K2SO4 (space group Pnma); r2SCAN+D3 (remark: the highest polar mode's); frequency of the q = 0 transverse optical mode 1171 1/cm
rock-salt europium(II) telluride; r2SCAN+D4; frequency of the q = 0 transverse optical mode 113 1/cm; vs measured: zone-centre TO phonon = 102.3 cm⁻¹ (IR measurements)
NaNO2 (space group Imm2); BLYP (remark: the highest polar mode's); frequency of the q = 0 transverse optical mode 1282 1/cm
zinc-blende boron phosphide (space group F-43m); HSE06+D3; frequency of the q = 0 transverse optical mode 865 1/cm; vs measured: zone-centre TO phonon = 823 cm⁻¹ (sphalerite)
ZnMn2O4 (space group I41/amd); DFT (PBE) (remark: the highest polar mode's); frequency of the q = 0 transverse optical mode 577 1/cm
fluorite cadmium(II) fluoride; PBE+D3; frequency of the q = 0 transverse optical mode 206 1/cm; vs measured: zone-centre TO phonon = 209 cm⁻¹ (fluorite, 298 K)
rock-salt RbI (space group Fm-3m); vdW-DF3-opt2; frequency of the q = 0 transverse optical mode 81.5 1/cm; vs measured: zone-centre TO phonon = 74.75 cm⁻¹ (300 K)
NdGaO3 (space group Pnma); revPBE+D3 (remark: the highest polar mode's); frequency of the q = 0 transverse optical mode 574 1/cm
K3GdF6 (space group P21/c); RPBE (remark: the highest polar mode's); frequency of the q = 0 transverse optical mode 335 1/cm
indium(III) phosphide; BLYP; frequency of the q = 0 transverse optical mode 267 1/cm; vs measured: zone-centre TO phonon = 307 cm⁻¹ (ZnS structure, infrared reflectivity oscillator fit)
rock-salt EuS (space group Fm-3m); r2SCAN meta-GGA; frequency of the q = 0 transverse optical mode 196 1/cm; vs measured: zone-centre TO phonon = 186.5 cm⁻¹ (cubic, 2 K, IR measurement)
AlN (space group F-43m); PET-OMAD, harmonic, on a structure that the potential relaxed and DFT didn't; frequency of the q = 0 transverse optical mode 647 1/cm; vs measured: zone-centre TO phonon = 655 cm⁻¹ (zincblende)
diamond cubic tin; DFT-LDA; frequency of the q = 0 transverse optical mode 185 1/cm; zone-centre longitudinal optic mode frequency 185 1/cm; vs measured: zone-centre TO phonon = 197 cm⁻¹ (α, 300 K), zone-centre LO phonon = 6 THz (α, 90 K, inelastic neutron scattering)
Bi2Mo2O9 (space group P21/c); HSE06+D3 (remark: D3 may have made this false; the highest polar mode's); frequency of the q = 0 transverse optical mode 962 1/cm
3C-silicon carbide (space group F-43m); revPBE+D3; frequency of the q = 0 transverse optical mode 807 1/cm; vs measured: zone-centre TO phonon = 793 cm⁻¹ (3C (zincblende), inelastic X-ray scattering)
rock-salt potassium bromide; HSE06 hybrid DFT; frequency of the q = 0 transverse optical mode 105 1/cm; vs measured: zone-centre TO phonon = 116 cm⁻¹ (single crystal)